Computed values

Task: estimate the DFT-PBEsol result for La substituting for Ba in BaMg2Si2 (space group I4/mmm) (1 in 5).
Answer: density of states within about 0.4 eV of the Fermi energy 0.383 states/eV per atom

Task: estimate the DFT-PBEsol result for AlGa7C6 (space group Pm) (remark: doubtful: it relaxed to a cell whose proportions differ from the given one's by over 8%).
Answer: volume 12.1 A^3/atom

Q: What does DFT (r2SCAN) give for Ru2Ge3 (space group P-4c2)?
A: The hole effective mass (harmonic mean over directions) is 0.270 mₑ.

Q: What does DFT-PBEsol give for Al substituting for B in Sr2BN2F (space group Pnma) (25% Al)?
A: The theoretical widest gap in the density of states around EF is 1.570 eV and the theoretical energy separation between the highest filled and lowest empty states is 1.570 eV.

Task: estimate the MGGAC result for In5NAsP2Sb (space group Pm).
Answer: density of states within about 0.4 eV of the Fermi energy 0.071 states/eV per atom

Q: What does DFT (r2SCAN) give for KNa3H4S4 (space group P1)?
A: The median of the optical transition energies is 8.288 eV.

Q: What does DFT-PBEsol give for the (001) surface of GdS2 (space group P21/c) (15.5 Å film)?
A: The magnetic moment is 2.33 μB per atom.

Task: estimate the DFT (r2SCAN) result for AgAs2 (space group P21/c).
Answer: volume 22.9 A^3/atom

Task: estimate the DFT (LDA) result for Si substituting for Cu in infinite-layer SrCuO2 (space group P4/mmm) (doped with 25% silicon).
Answer: density of states within about 0.4 eV of the Fermi energy 0.452 states/eV per atom

Q: What does DFT-PBEsol give for Mg substituting for Ti in TiTa2Sb (space group P42/mmc) (substitution level 1/8)?
A: The density of states within about 0.4 eV of the Fermi energy is 0.896 states/eV per atom.

Q: What does PET-OMAD-S (machine-learned potential) give for Ba2Mg2BiSbH2 (space group P21/m)?
A: The compression modulus is 31 GPa.

Q: What does DFT-PBEsol give for a neutral Sr-site vacancy in SrMg6Sn2 (space group P4/mmm) (36-site supercell, all Δμ = 0 relative to the elemental phases)?
A: The E_f is 2.79 eV.

Task: estimate the DFT (r2SCAN) result for the (100) surface of SrMg2Ir2 (space group I4/mmm) (13.1 Å thick layer).
Answer: nearest-neighbor distance averaged over all atoms 2.643 Å, geometric slab thickness excluding atomic radii 11.19 Å and shortest interatomic distance 2.399 Å

Task: estimate the DFT-PBEsol result for Pb substituting for In (site 2 of 2) in In2GaP3 (space group R3) (substitution level 1/16).
Answer: theoretical widest gap in the density of states around EF 0.559 eV and theoretical energy separation between the highest filled and lowest empty states 0.000 eV

Q: What does hybrid DFT (HSE06) give for Y2RhSi3 (space group P63/mmc)?
A: The density of states within about 0.4 eV of the Fermi energy is 0.246 states/eV per atom.

Task: estimate the MVS result for CaCd3O2S2 (space group Pmm2) (remark: doubtful).
Answer: hole effective mass (harmonic mean over directions) 0.800 mₑ